With HSE06, we obtain for the Pd_Cu defect (next to 5 Al, 2 Cu and 3 Pt) in Al4Cu3Pt2 [P2/m] (1/12 substitution) a density of states within about 0.4 eV of the Fermi energy of 0.284 states/eV per atom. Calculations on the Ba_Na defect in NaC [Immm] (1/16 substitution) with r2SCAN yield a ΔE_sub of 0.88 eV. Calculations on the MgSeO4 (100) surface [I-4] (film 13.5 angstroms in thickness) with N12-SX yield a theoretical bandgap of 5.45 eV. Calculations on the In3MgSr (100) surface [I-4m2] (film 9.3 angstroms in thickness) with SCAN+rVV10 (remark: doubtful: it includes the strain energy of another functional's geometry) yield a surface energy of 0.85 J/m2. Calculations on the RuTi2 (010) surface [Cmcm] (film 19.8 angstroms in thickness) with HSE06 (remark: doubtful: it includes the strain energy of another functional's geometry) yield a surface energy of 2.73 J/m2. With r2SCAN+rVV10, we obtain for the neutral v_O defect (next to 2 Fe) in Cu4FeLa4BaO13 [P4/m] (supercell of 46 atoms) (remark: doubtful) a net magnetic moment of the simulation cell (spin only) of 6.81 Bohr magnetons. Calculations on the neutral Sb_P defect in Sc4C2SbP [P-6m2] (supercell of 32 atoms) with r2SCAN yield a density of states within about 0.4 eV of the Fermi energy of 0.235 states/eV per atom. With rVV10, we obtain for a sheet of MoWS3Se [C2/m] (2L) a theoretical bandgap of 1.18 eV. Calculations on the NbTi2C2N (100) surface [I4mm] (film 9.2 angstroms in thickness) with HSE06 yield a density of states within about 0.2 eV of the Fermi energy of 0.261 states/eV per atom. With mBEEF, we obtain for the neutral Al_Ti defect (site 2 of 3) in Al2Ti5N3 [R-3m] (40-atom supercell, elemental reference states) (remark: doubtful: it includes the strain energy of another functional's geometry) a formation energy of 1.91 eV. Calculations on RbGaPH [P3m1] with MS1 yield a m_e* of 0.16 m_e. Calculations on the neutral As_P defect (site 6 of 6) in Nb3TaAsP3 [Cm] (32-atom supercell, elemental reference states) with r2SCAN yield a formation energy of 0.77 eV.